## Ru2Pt (space group C2/m), (110) surface, 5.2 Å film
PBEsol results
N(E) within ~0.2 eV of EF: 1.366 states/eV per atom

## monoclinic ordered SnS0.5Se1.5 (space group #10), S-site Cl, 1 in 4
r²SCAN+D3(BJ) results
substitutional energy: -0.41 eV

## 3R-WS2 (space group R3m), Se substituting for S (site 1 of 2), 1 in 24
PBE+D3(BJ) results
substitutional energy: 0.61 eV

## tetragonal CoRhAl2 (space group #123), (110)-oriented surface, 10.4 Å film
PBE results
nearest-neighbor distance averaged over all atoms: 2.477 angstrom
slab thickness d between the centres of the outermost atoms: 8.445 angstrom
min. internuclear distance: 2.396 angstrom